r2SCAN meta-GGA predicts that CaV2O6 (C2/m) has a mean atomic volume of 12.3 Å³/atom. r²SCAN+rVV10 predicts that MgSc2Te4 (Fd-3m) has a mean atomic volume of 31.3 Å³/atom.